First-principles data

When HfMn2AsP [P4/mmm] is calculated with PBEsol+SOC, the DOS within ~0.4 eV of E_F is 0.811 states/eV per atom.
When Mg2In4AlZnSn4 [I222] ((010)-plane biaxial strain: -0.5%) is calculated with DFT (PBEsol) (remark: doubtful), the DOS within ~0.4 eV of E_F is 0.370 states/eV per atom.
When MnPtSe3S [Pm] (↑↑↓) is calculated with optB86b-vdW, the DOS within ~0.4 eV of E_F is 0.448 states/eV per atom, the spin polarization P close to the Fermi level is -14.00 %, the largest single-site spin moment (m_max) is 2.766 μ_B and the ΔE vs. the calculation with initially parallel spins is -13.54 meV per Mn atom.
We ran r2SCAN meta-GGA on NiAgCu12Ge2 [Imm2] ((001)-plane biaxial strain: -3.6%) and found that its DOS within ~0.4 eV of E_F is 0.322 states/eV per atom and its direction-averaged in-plane stress σ_ip (positive for tension) is -8.957 GPa.
We ran DFT (PBEsol) on MgMoF6 [P-31c] ((0001)-plane biaxial strain: -1.6%) and found that its DOS within ~0.4 eV of E_F is 0.507 states/eV per atom, its spin polarization P close to the Fermi level is 99.99 %, its largest single-site spin moment (m_max) is 1.244 μ_B, its E_strain is 0.686 meV atom⁻¹ and its direction-averaged in-plane stress σ_ip (positive for tension) is -0.697 GPa.
We ran DFT (PBEsol) on Ta2MoCo9 [R3m] and found that its DOS within ~0.4 eV of E_F is 0.983 states/eV per atom.
When MoPt2Cd [P4/mmm] (using the CrPt2Cd cell parameters) is calculated with r2SCAN meta-GGA, the DOS within ~0.4 eV of E_F is 0.559 states/eV per atom.
When Zr3VSi4C8 [P1] is calculated with DFT (PBEsol), the DOS within ~0.4 eV of E_F is 0.217 states/eV per atom.